PaMoO4 (I4_1md, No. 109)
functional: DFT-r2SCAN
formation enthalpy: -2.93 eV/atom

Mn2WO5 (P2_1/c, No. 14)
functional: r2SCAN+U
formation enthalpy: -2.16 eV/atom

La3CuS5 (P6_3cm, No. 185)
functional: rev-vdW-DF2
formation enthalpy: -1.96 eV/atom

TaNbOs8 (Pm, No. 6)
functional: DFT-r2SCAN
formation enthalpy: -0.08 eV/atom

Mn5CoP5 (Cmc2_1, No. 36)
functional: r2SCAN+rVV10
formation enthalpy: -0.49 eV/atom

SrCoMoN3 (P2_1/c, No. 14)
functional: DFT-r2SCAN
formation enthalpy: -0.64 eV/atom

ScTi4P5 (R-3m, No. 166)
functional: r2SCAN+rVV10
formation enthalpy: -1.38 eV/atom

pyrochlore lutetium pyrogermanate
functional: DFT-r2SCAN
formation enthalpy: -2.82 eV/atom

Ca3MgSe4 (Pm-3m)
functional: r2SCANh
formation enthalpy: -2.10 eV/atom

Li4PbO4 (Cmcm)
functional: DFT-r2SCAN
formation enthalpy: -1.74 eV/atom

Fe5CoP3 (Amm2, No. 38)
functional: DFT-r2SCAN
formation enthalpy: -0.35 eV/atom

InAsSe3 (P6_3mc, No. 186)
functional: r2SCAN+rVV10
formation enthalpy: -0.33 eV/atom

LiSc2O3 (Immm, No. 71)
functional: DFT-r2SCAN
formation enthalpy: -3.20 eV/atom

Sn3Se7 (C2/m)
functional: r2SCAN+rVV10
formation enthalpy: -0.37 eV/atom

SrZnTe2 (P21/c)
functional: DFT-r2SCAN
formation enthalpy: -1.19 eV/atom

Mn4AgAl3 (P4/mmm, No. 123)
functional: DFT-PBEsol
formation enthalpy: -0.21 eV/atom

Cu2Pd3Te4 (P-3m1)
functional: r2SCAN+rVV10
formation enthalpy: -0.25 eV/atom

Ba2Pd6InB (Fm-3m, No. 225)
functional: DFT-r2SCAN
formation enthalpy: -0.43 eV/atom

SrMgZr2N4 (R-3m, No. 166)
functional: DFT-r2SCAN
formation enthalpy: -1.56 eV/atom

TaCrC (P4/nmm, No. 129)
functional: DFT-r2SCAN
formation enthalpy: -0.42 eV/atom

Ti2PdAu3In2 (P-4m2)
functional: DFT-r2SCAN
formation enthalpy: -0.42 eV/atom

triclinic bismuth niobate
functional: DFT-r2SCAN
formation enthalpy: -2.30 eV/atom

Pt3Se4 (R-3m), no spin
functional: r2SCAN+rVV10
formation enthalpy: -0.39 eV/atom

Cu8Bi (I4/mmm, No. 139)
functional: DFT-r2SCAN
formation enthalpy: 0.16 eV/atom